Computed values

Task: estimate the RPBE//r2SCAN+rVV10 result for a neutral Sc atom on Al's site in hydrogen-terminated AlN(0001) surface (H on three top atoms in four, 1.00 nm² cell) (remark: r2SCAN+rVV10 missed its lab check; includes a rearrangement of the surface).
Answer: segregation energy to a covered site of the outermost atomic layer from the fifth (negative values favor segregation) -1.12 eV, segregation energy from the fifth atomic plane to a 3-fold site in the topmost plane (negative means favourable) -1.12 eV and third-atomic-layer segregation energy referenced to the fifth atomic layer (negative if exothermic) 0.09 eV